r2SCAN with HSE06 band edges run on Mg3ZnO4 (Pm-3m), interstitial Zn, in the growth that favours it most (remark: further charges may be stable) finished: defect formation energy of the +2 charge state for E_F at the valence band edge = 1.65 eV, defect formation energy of the +1 charge state for E_F at the valence band edge = 4.93 eV, defect formation energy of the 0 charge state for E_F at the valence band edge = 8.65 eV
r2SCAN with HSE06 band edges run on Ba2ScSbO6 (Fm-3m), Ba vacancy, in the growth that favours it most (remark: further charges may be stable) finished: defect formation energy of the +2 charge state for E_F at the valence band edge = 4.75 eV, defect formation energy of the -1 charge state for E_F at the valence band edge = 4.89 eV, defect formation energy of the -2 charge state for E_F at the valence band edge = 5.65 eV
r2SCAN+rVV10 with HSE06 band edges run on Mg4 Se5 Zn1 (R3m), Se vacancy defect (Vac_Se), Wyckoff 3a (0, 0, 0.75), at the chemical potential limit that most favors the defect finished: defect formation energy of the +2 charge state for E_F at the valence band edge = -0.62 eV, defect formation energy of the +1 charge state for E_F at the valence band edge = 1.03 eV, defect formation energy of the 0 charge state for E_F at the valence band edge = 2.46 eV, defect formation energy of the -1 charge state for E_F at the valence band edge = 5.64 eV, defect formation energy of the -2 charge state for E_F at the valence band edge = 9.36 eV
r2SCAN+rVV10 with HSE06 band edges run on Cd1 Mg1 Te2 (P3m1), Li dopant on a Mg site (Li_Mg), in the growth regime where the defect forms most readily finished: defect formation energy of the +1 charge state for E_F at the valence band edge = 1.50 eV, defect formation energy of the 0 charge state for E_F at the valence band edge = 1.13 eV, defect formation energy of the -1 charge state for E_F at the valence band edge = 1.28 eV
r2SCAN with HSE06 band edges run on Mg3WN4 (Pmn21), N on W's site, in the growth that favours it most finished: defect formation energy of the +3 charge state for E_F at the valence band edge = 3.70 eV, defect formation energy of the +2 charge state for E_F at the valence band edge = 4.70 eV, defect formation energy of the 0 charge state for E_F at the valence band edge = 7.77 eV, defect formation energy of the -1 charge state for E_F at the valence band edge = 10.38 eV
r2SCAN+rVV10 with HSE06 band edges run on Cd1 Hg1 Te2 (P-4m2), Cd vacancy defect (Vac_Cd), in the growth regime where the defect forms most readily finished: defect formation energy of the +2 charge state for E_F at the valence band edge = 1.48 eV, defect formation energy of the 0 charge state for E_F at the valence band edge = 1.26 eV, defect formation energy of the -2 charge state for E_F at the valence band edge = 1.72 eV
r2SCAN with HSE06 band edges run on Ho1 Li3 Sb2 (P-3m1), O dopant on a Sb site (O_Sb), in the growth regime where the defect forms most readily finished: defect formation energy of the +1 charge state for E_F at the valence band edge = 2.23 eV, defect formation energy of the 0 charge state for E_F at the valence band edge = 2.30 eV, defect formation energy of the -1 charge state for E_F at the valence band edge = 2.78 eV
r2SCAN+rVV10 with HSE06 band edges run on orthorhombic antimony triselenide, Se vacancy defect (Vac_Se), 4c site (0.21, 0.25, 0.31), most favorable growth conditions for this defect (remark: further charges may be stable) finished: defect formation energy of the +2 charge state for E_F at the valence band edge = -0.66 eV, defect formation energy of the 0 charge state for E_F at the valence band edge = 1.15 eV